Calculated properties

compound, space group, case, theory, remark, result
anatase-type ZrO2(0 0 1) surface, -, 8.0 Å film, PBE, -, ionization potential (IP) 5.94 eV
GeSi2N4, "Pm, #6", "neutral germanium vacancy (site 2 of 2), 28-atom cell", WC, -, M_tot per cell 4 μB; max. atomic spin moment m_s 0.885 μB
SnOS(0 0 1) surface, "P2_13, #198", 11.5 Å film, PBE, doubtful: it includes the strain energy of another functional's geometry, surface energy γ 0.55 J/m^2
CdMg2Zn2Te5, "Pm, #6", -, PET-OMat-S (machine-learned potential), -, atomic volume 32.9 Å3/atom
SnPtS4, "P2/m, #10", "freestanding sheet, 1 layer", PBE, -, computed electronic band gap 1.21 eV
SiGe, "P3m1, #156", "neutral silicon vacancy (site 3 of 4), 32-atom cell", PBEsol, -, "avg. 1NN radial relaxation around the defect (+ outward, − inward) -0.262 Å; maximum change in position of a host atom 0.455 Å"
CuGaPCl, "I2_12_12_1, #24", -, PBEsol, -, enthalpy of formation -0.32 eV atom⁻¹
GeSi3(11-20) surface, "R3m, #160", "3.9 Å film, hydrogen-capped", PBEsol, -, slab thickness between the outermost non-H nuclei 1.937 Å; minimum interatomic distance excluding H atoms 2.339 Å